First-principles data

## cubic CdMg₃Te₄ (P4̄3m, #215), substitutional In impurity at the Cd site, alloy with ordered site occupancies
r2SCAN+rVV10 results
unpaired electrons (charge +1): 0.0
unpaired electrons (charge 0): 1
unpaired electrons (charge -1): 0.0

## MgZnSe2 (P-4m2), interstitial Co, an ordered alloy
r2SCAN+rVV10 results
remark: a lower state may be missing
unpaired electrons (charge +2): 3
unpaired electrons (charge +1): 2
unpaired electrons (charge 0): 1
local moment on the Co atom (charge +2, in its PAW sphere): 2.37 μB
local moment on the Co atom (charge +1, in its PAW sphere): 1.84 μB
local moment on the Co atom (charge 0, in its PAW sphere): 1.26 μB

## zircon (ZrSiO₄), C at an interstitial site
r2SCAN meta-GGA results
remark: the spin is unsure; a lower state may be missing
unpaired electrons (charge +4): 0.0
unpaired electrons (charge +2): 0.0
unpaired electrons (charge 0): 0.0
unpaired electrons (charge -1): 1
unpaired electrons (charge -2): 0.0
local moment on the C atom (charge -1, in its PAW sphere): 0.28 μB

## rhombohedral TiZrPb₂O₆ (R3m, #160), substitutional Cr impurity at the Pb site, lattice site of multiplicity 3 and Wyckoff letter a, bonded to 9 O, bond lengths averaging 2.77 Å
r2SCAN meta-GGA results
remark: a lower state may be missing
unpaired electrons (charge +4): 0.0
unpaired electrons (charge +3): 1
unpaired electrons (charge +1): 3
unpaired electrons (charge 0): 4
unpaired electrons (charge -1): 3
local moment on the Cr atom (charge +3, in its PAW sphere): 1.05 μB

## In3AlAs4 (P-43m), Ag on Al's site, an ordered alloy
r2SCAN+rVV10 results
remark: the spin is unsure
unpaired electrons (charge -1): 1
unpaired electrons (charge -2): 0.0
local moment on the Ag atom (charge -1, in its PAW sphere): 0.12 μB

## InAl3As4 (P-43m), interstitial Cu, an ordered alloy
r2SCAN meta-GGA results
remark: the spin is unsure; a lower state may be missing
unpaired electrons (charge +1): 0.0
unpaired electrons (charge 0): 1
unpaired electrons (charge -1): 0.0
local moment on the Cu atom (charge 0, in its PAW sphere): 0.13 μB

## cristobalite-like GeSe₂ (I4̄2d, #122), substitutional Sr impurity at the Ge site
r2SCAN+rVV10 results
unpaired electrons (charge +2): 0.0
unpaired electrons (charge +1): 1
unpaired electrons (charge 0): 0.0
unpaired electrons (charge -2): 0.0
local moment on the Sr atom (charge +1, in its PAW sphere): 0.01 μB

## Zn4SeS3 (P-43m), As on S's site, an ordered alloy
r2SCAN meta-GGA results
remark: the spin is unsure
unpaired electrons (charge +1): 2
unpaired electrons (charge 0): 1
unpaired electrons (charge -1): 0.0
local moment on the As atom (charge +1, in its PAW sphere): 0.53 μB

## ZrHfO₄ (P2₁, #4), substitutional Ag impurity at the Hf site, alloy with ordered site occupancies
r2SCAN meta-GGA results
remark: the spin is unsure
unpaired electrons (charge +1): 0.0
unpaired electrons (charge 0): 1
unpaired electrons (charge -1): 0.0
unpaired electrons (charge -2): 1
unpaired electrons (charge -3): 0.0
local moment on the Ag atom (charge 0, in its PAW sphere): 0.23 μB

## monoclinic Al₇BN₈ (Cm, #8), substitutional C impurity at the B site, alloy with ordered site occupancies
r2SCAN meta-GGA results
unpaired electrons (charge -2): 1
local moment on the C atom (charge -2, in its PAW sphere): 0.43 μB

## tetragonal AlGaSb₂ (P4̄m2, #115), substitutional Ba impurity at the Al site, alloy with ordered site occupancies
r2SCAN+rVV10 results
unpaired electrons (charge 0): 1
unpaired electrons (charge -1): 0.0
local moment on the Ba atom (charge 0, in its PAW sphere): 0.02 μB

## In4AsP3 (P-43m), interstitial Ni, an ordered alloy
r2SCAN+rVV10 results
remark: a lower state may be missing
unpaired electrons (charge +1): 1
unpaired electrons (charge 0): 0.0
local moment on the Ni atom (charge +1, in its PAW sphere): 0.65 μB